Calculated properties

| crystal | space group | case | functional | result |
|---|---|---|---|---|
| AuSiP | R3m | - | r2SCAN | stiffness coefficient c11 135 GPa; stiffness coefficient c12 28.7 GPa; stiffness coefficient c13 44.2 GPa; stiffness coefficient c33 368 GPa; stiffness coefficient c44 19.2 GPa; stiffness coefficient c14 3.1 GPa |
| HfTa5Mo4 | P4/mmm | - | r2SCAN | Re(ε) at 633 nm 0.31; ε″(633 nm) 19 |
| VCrRuAl | F-43m | 99Ru Mössbauer spectrum | r2SCAN | chemical isomer shift of Ru relative to ruthenium metal -0.11 mm/s; eQV_zz(Ru) 0.00 mm/s |
| Ba3W2O9 | R-3c | - | r2SCAN | electron effective mass 3.80 m_e |
| La2IrCu | P21/m | - | r2SCAN | stiffness coefficient c44 11.6 GPa; stiffness coefficient c55 16.4 GPa; stiffness coefficient c66 29.3 GPa; stiffness coefficient c15 -0.8 GPa; stiffness coefficient c25 2.8 GPa; stiffness coefficient c35 0.5 GPa |
| In8Bi | I4/mmm | - | r2SCAN | In 5s partial density of states at the Fermi level per eV per In atom 0.12; In 5p partial density of states at the Fermi level per eV per In atom 0.33; Bi 6s partial density of states at the Fermi level per eV per Bi atom 0.042; Bi 6p partial density of states at the Fermi level per eV per Bi atom 0.51 |
| GdMoN3 | C2/c | - | HSE06 | calculated bandgap 2.94 eV |
| Cs5SbSe4Cl2 | Amm2 | - | r2SCAN+rVV10 | calculated bandgap 2.01 eV |
| Sc3Rh5B2 | P4/mbm | - | r2SCAN | spectral reflectance R(λ) at 450 nm 39 %; spectral reflectance R(λ) at 550 nm 45 %; spectral reflectance R(λ) at 633 nm 52 %; spectral reflectance R(λ) at 650 nm 53 % |
| Ca2AlTiSi2O9F | P-1 | - | r2SCAN | atomic volume 11.1 Å³/atom |
| Ti3Ni2Pd2As4 | Pm | - | r2SCAN | number of electrons in occupied 4s states per As atom 1.6; DOS-weighted average of E − EF over occupied As 4s states -12.19 eV; number of electrons in occupied 4p states per As atom 3.8; DOS-weighted average of E − EF over occupied As 4p states -4.36 eV |
| Sc8Co2Sn | C2/m | - | r2SCAN | number of electrons in occupied 5p states per Sn atom 3.6; DOS-weighted average of E − EF over occupied Sn 5p states -2.54 eV |
| Rb2CrCl2F4 | I4/mmm | - | r2SCAN+U | basal-plane hole effective mass 4.9 m_e; hole effective mass along c 16 m_e |
| NaLi5Br6 | C2/m | - | r2SCAN | electron effective mass in a direction tilted 10 degrees from the c axis 0.37 m_e; effective electron mass m*e (⊥ to that direction) 0.36 m_e |
| GdTa4O12 | Pm | - | r2SCAN | stiffness coefficient c11 188 GPa; stiffness coefficient c12 59.9 GPa; stiffness coefficient c13 73.4 GPa; stiffness coefficient c22 245 GPa; stiffness coefficient c23 69.6 GPa; stiffness coefficient c33 212 GPa |
| La2Pt4GeAs3 | P-4m2 | - | r2SCAN | As 4p partial density of states at the Fermi level per eV per As atom 0.29 |